DFT results

* CsOsO4 (I41/a): r2SCAN meta-GGA average volume per atom 21.4 Å³ per atom
* LuCu3CrTc3O12 (R-3): r2SCAN+U average volume per atom 10.4 Å³ per atom